DFT results

Ag substituting for Al at the Σ5 (310)[001] symmetric tilt grain boundary in CsCl-type RuAl, one solute atom per 0.84 nm² by r²SCAN (remark: not checked against measurements) -> effect of solute on work of separation, per solute atom, Rice-Wang (positive = cohesion-enhancing, negative = embrittling), ground-state solute site on either fracture surface -0.23 eV, change in work of separation per unit area (solute at its most stable site on either fracture surface) -0.04 J m-2, energy to transfer the solute from a substitutional site in bulk RuAl to its most stable site on either fracture surface -1.91 eV
aluminum at the Σ9 (114)[1-10] symmetric tilt grain boundary in bcc molybdenum, 1 solute atom per 0.84 nm² by r²SCAN (remark: only its sign was checked against measurements) -> effect of solute on work of separation, per solute atom, Rice-Wang (positive = cohesion-enhancing, negative = embrittling), ground-state solute site on either fracture surface -0.78 eV, change in work of separation per unit area (solute at its most stable site on either fracture surface) -0.15 J m-2
P-doped Cu Σ5 (210)[001] symmetric tilt grain boundary (fcc), 1 solute atom per 0.86 nm² by RPBE (remark: only its sign in r2SCAN was checked against measurements) -> effect of solute on work of separation, per solute atom, Rice-Wang (positive = cohesion-enhancing, negative = embrittling), ground-state solute site on either fracture surface -0.52 eV
Mn occupying an interfacial Ti site in the coherent C54 TiSi<sub>2</sub>(001)/O-terminated α-quartz SiO<sub>2</sub>(0001) heterostructure, 1 solute per 0.59 nm², 1:1 surface-cell coincidence, twist 0.1°, SiO<sub>2</sub> strain -2.9% and -3.4%, axes set so that a < b < c by RPBE (remark: the same calculation in r2SCAN missed its lab check; an idealized interface, with no sites tried inside the SiO2; the fracture surfaces are metastable; the conductor would break within itself first; the bare oxygen-rich face may have a lower form) -> Rice-Wang ΔW<sub>sep</sub> per solute, solute retained on the cleaved TiSi<sub>2</sub> surface (< 0 embrittling) -0.68 eV
interstitial C at the metastable form of the Σ5 (310)[001] symmetric tilt grain boundary in θ-CuAl2, 1 solute atom per 0.91 nm² by r²SCAN (remark: not checked against measurements; a lower structure may exist) -> ΔW<sub>sep</sub> per solute atom (Rice-Wang), as-cleaved solute site, negative for embrittlement 0.16 eV, solute-induced change in work of separation, without solute migration to a more stable surface site 0.03 J m-2, free-surface segregation energy of an interstitial solute in bulk CuAl<sub>2</sub>, solute at its post-cleavage position without relocation (negative if favourable) -0.52 eV
Cl on the Al site at the coincidence interface between RuAl(110) and Ta-terminated TaN(0001) in the WC structure, 1 solute per 1.51 nm², 6:10 surface unit cell match, twist angle 24.7°, TaN strain 1.6% and -0.5% by RPBE (remark: the same calculation in r2SCAN missed its lab check; an idealized interface, with no sites tried inside the TaN; the conductor would break within itself first) -> Rice-Wang ΔW<sub>sep</sub> per solute, solute retained on the cleaved TaN surface (< 0 embrittling) -3.34 eV
Ti at the Ru(0001)/Si-terminated 3C-SiC(111) coincidence interface, 1 solute per 0.76 nm², 4:3 surface unit cell match, twist angle 30°, SiC strain 1.4% and 1.4% by RPBE (remark: the same calculation in r2SCAN missed its lab check; an idealized interface, with no sites tried inside the SiC; a lower, rearranged form on a fracture surface isn't counted; includes a transfer of charge that parted faces wouldn't have) -> Rice-Wang ΔW<sub>sep</sub> per solute, solute retained on the cleaved SiC surface (< 0 embrittling) 1.52 eV
fcc Rh Σ7 (321)[-111] symmetrical tilt boundary containing P, 1 solute atom per 0.81 nm² by RPBE (remark: only its sign in r2SCAN was checked against measurements) -> ΔW<sub>sep</sub> per solute atom (Rice-Wang), as-cleaved solute site, negative for embrittlement -0.71 eV
N at the (11-22)[1-100] symmetric tilt grain boundary in hcp Ru, one solute atom per 0.95 nm² by r²SCAN (remark: only its sign was checked against measurements; the host has moments that may be an artifact) -> effect of solute on work of separation, per solute atom, Rice-Wang (positive = cohesion-enhancing, negative = embrittling), ground-state solute site on either fracture surface -2.14 eV, change in work of separation per unit area (solute at its most stable site on either fracture surface) -0.36 J m-2
O at the coincidence interface of Rh(111) with Ti(0001), one solute atom per 1.00 nm², matched at 16:13 surface cells, rotated by 13.9°, Ti strained by 1.6% and 1.6% by r²SCAN (remark: this method missed its lab check; an idealized interface, with no sites tried inside the Ti; a lower structure may exist; the conductor would break within itself first) -> change in Griffith work of interfacial separation per solute atom (Rice-Wang, negative if embrittling), solute on the rhodium fracture surface 2.51 eV, Δ(2γ_int), solute on the Rh fracture surface 0.40 J m-2
C-for-Si substitution at the fluorite CoSi<sub>2</sub> Σ3 (112)[1-10] STGB, 1 solute atom per 1.04 nm² by r²SCAN (remark: not checked against measurements; may not be fully relaxed; the fracture surfaces are metastable) -> effect of solute on work of separation, per solute atom, Rice-Wang (positive = cohesion-enhancing, negative = embrittling), ground-state solute site on either fracture surface -1.49 eV, change in work of separation per unit area (solute at its most stable site on either fracture surface) -0.23 J m-2, energy to transfer the solute from a substitutional site in bulk CoSi<sub>2</sub> to its most stable site on either fracture surface -2.36 eV
Cl substituting for W at the coincidence interface of tetragonal WSi2(110) with Si-terminated 3C-SiC(111), 1 solute per 0.71 nm², 4:9 surface unit cell match, twist angle 0.2°, SiC strain -1.7% and -2.5% by RPBE (remark: the same calculation in r2SCAN missed its lab check; an idealized interface, with no sites tried inside the SiC) -> Rice-Wang ΔW<sub>sep</sub> per solute, solute retained on the cleaved WSi<sub>2</sub> surface (< 0 embrittling) -3.05 eV